Simulation summary

[DD-r²SCAN] cadmium(II) telluride, V_Cd-V_Cd pair, global-minimum configuration found for each charge state (remark: the pair may not be bound; not checked against measurements): (-2/-3) charge transition level above the VBM = 1.29 eV, pressure derivative of the (-2/-3) level position above the valence-band maximum = -74 meV/GPa, d[EC − ε(-2/-3)]/dP = 158 meV/GPa